the gas-phase dissociative ionization e⁻ + AsEt2 → AsEt + C2H5⁺ + 2 e⁻ was studied in CCSD(T)//ωB97X-D3(BJ) (remark: not checked against measurements), where its thermochemical threshold at 0 K equals 10.49 eV.